Simulation summary

compound & case & functional & remark & log10 of the uptake rate on TiN(100) over that on Si3N4 (150 °C) & log10 of the uptake rate on TiN(100) over that on Si3N4 (250 °C) & log10 of the uptake rate on TiN(100) over that on Si3N4 (350 °C) \\
\hline
pristine TiN(100) compared to amorphous Si$_3$N$_4$ bearing NH$_2$ (4.3 nm⁻²) and NH (4.3 nm⁻²) & initial uptake of RuO4 after the inhibitor 1,2,4-triazole (100 Pa; a layer with a one-molecule gap in each cell wherever it stays), precursor at 10 Pa & transition-state theory on optB88-vdW//r²SCAN+rVV10 (no better than guessing on published processes) & r2SCAN+rVV10 missed its lab check on sticking probabilities; first steps on ideal surfaces, not a film's selectivity; one patch of a glass that a learned potential made; the slab has a lower form; this approach missed its lab check on selectivity; uptake on TiN(100) may be too high & 7.9 & 7.3 & 7.7 \\